DFT results

| crystal | space group | functional | FM stabilisation energy against the most favourable competing order [meV per magnetic atom] |
|---|---|---|---|
| CrMnFe4As2 | Amm2 | DFT (r2SCAN) | -69 |